## Mo4Pt3Cu (Cmm2), on the lattice of Mo4Pt3Ag
r²SCAN+rVV10 results
density of states within about 0.2 eV of the Fermi level: 0.644 states/eV per atom

## Y4AsP2Se (P2/m, monoclinic), +1.5% (001) biaxial strain
WC results
density of states within about 0.2 eV of the Fermi level: 0.224 states/eV per atom

## ZrNbN2 (P4/mmm, tetragonal)
WC results
density of states within about 0.2 eV of the Fermi level: 0.451 states/eV per atom
mean Fermi velocity: 8.290 10⁵ m/s

## ScZr2 (I4/mmm)
DFT-LDA results
density of states within about 0.2 eV of the Fermi level: 1.635 states/eV per atom